First-principles data

Task: estimate the WC result for SnNb8 in No. 139.
Answer: electronic density of states near the Fermi level (within about 0.2 eV) 1.142 states/eV per atom